First-principles data

K2SiC23N(PF6)F6 in P1 was studied in r²SCAN+rVV10, where its energy relative to competing phases equals 35 meV atom⁻¹.
Within DFT (r2SCAN), KGaSe2 in Cmc21 (no spin) is found to have a calculated bandgap energy of 2.26 eV.
Within DFT (r2SCAN), TiMnFeAl in F-43m is found to have a magnetic moment of 1.02 μB/atom.
Within DFT (r2SCAN), orthorhombic Cs2TiSe3 in Cmcm, No. 63 is found to have a ΔE_f of -1.51 eV/atom.
monoclinic BaLa5Ir3 in C2/m, No. 12 was studied in DFT (r2SCAN), where its V/N equals 35.4 Å^3/atom.
ZnCrF4 in P21/c was studied in r²SCAN+U (remark: the magnetic order is undecided), where its magnetic moment equals 0.67 μB/atom.
Within r²SCAN+rVV10, Br2O5 in P21/c is found to have a V/N of 15.7 Å^3/atom.
YAl2N3 in Cmc21 was studied in DFT (r2SCAN), where its ΔE_f equals -1.64 eV/atom.
Within DFT (r2SCAN), the (10-10) surface of MgOs2O6 in P321 is found to have a surface energy of 1.50 J/m^2.
Within DFT (r2SCAN), hexagonal Ti3CdB4 in P-6m2, No. 187 is found to have a ΔE_f of -0.84 eV/atom.
Within r²SCAN+rVV10, triclinic ordered In0.5Ga1.5Se3 in P1, No. 1 is found to have a ρ of 5.14 g/cm3, an energy relative to competing phases of 10 meV atom⁻¹ and an E_coh per atom of 3.48 eV/atom.
Within r²SCAN+DMFT at 600 K with a fixed double counting, paramagnetic, rhombohedral Fe3CoSi4 in R3, No. 146 (double counting: fixed, bands: r2scan, kelvin: 600) is found to have a DMFT gap in the paramagnetic phase of 0.0 eV, a mass renormalisation factor within DMFT of 1.50, a DMFT electronic specific heat coefficient per formula unit of 31.5 mJ/(mol K²), a max. long-lived local moment m_z (DMFT, PM phase) of 0.30 μB and a largest single-axis instantaneous local moment from dynamical mean-field theory of 1.59 μB.